## fcc Au Σ7 (321)[-111] symmetrical tilt boundary containing Tl, most compressed Au substitutional site, solute coverage 1/0.95 nm⁻²
DFT-r2SCAN results
remark: this method missed its lab check
energy of the segregated solute minus that of the solute on a substitutional site in bulk Au: -0.05 eV